HSE06+SOC predicts that the junction between ZnMgTe (Zn fraction 0.3125) and Hg₀.₁₈₇₅Mg₀.₈₁₂₅Se₀.₆₈₇₅Te₀.₃₁₂₅ grown on GaSb(001) has an electron barrier from the first layer into the second of -0.861 eV, a hole barrier from the first layer into the second of 0.380 eV, a theoretical first layer's gap of 2.517 eV and a theoretical second layer's gap of 2.036 eV.

HSE06+SOC predicts that GaP/GaAs on AlAs0.25P0.75(001) has an electron barrier from the first layer into the second of -0.004 eV, a hole barrier from the first layer into the second of -0.568 eV, a theoretical first layer's gap of 2.001 eV and a theoretical second layer's gap of 1.429 eV.